Computed values

At the DFT (r2SCAN) level, Li₂NpO₃ in Cmmm shows a magnetization M of 0.00 μB per atom. At the r²SCAN+rVV10 level, trirutile-type LiV₂F₆ shows a calculated band-gap energy of 0.00 eV. At the hybrid DFT (HSE06) level, TlIO₄ in I4₁/a shows a magnetization M of 0.00 μB per atom. At the hybrid DFT (HSE06) level, Au₂O₃ in Fdd2 shows a calculated smallest direct gap of 2.85 eV. According to r²SCAN+U+rVV10, TlMnCrI₆ in P3̄1c has a ΔHf of -0.54 eV per atom. According to r²SCAN+rVV10, CsLuHf₂O₆ in P1̄ has a ΔHf of -3.52 eV per atom. According to DFT (r2SCAN), Ni₂VSe₄ in C2/m has a D_calc of 6.39 g/cc, an energy above the lowest-energy combination of other phases of 41 meV/atom, a cohesive energy of 3.99 eV per atom and a Fermi-level density of states of 0.35 per eV per atom. At the DFT (r2SCAN) level, KTeF5 in Pbcm shows a ΔHf of -2.58 eV per atom. According to r²SCAN+rVV10, NaH₅TeO₆ in P1 has a cell volume per atom of 8.8 Å3/atom. At the DFT (r2SCAN) level, TaW4Ge4 in I4/m shows a shear elastic modulus of 103 GPa and a tensile modulus of 258 GPa. At the r²SCAN+rVV10 level, HfZrSe4 in P2/m shows a magnetization M of 0.00 μB per atom. According to DFT (r2SCAN), La2BiI2 in P-3m1 has a cell volume per atom of 41.9 Å3/atom.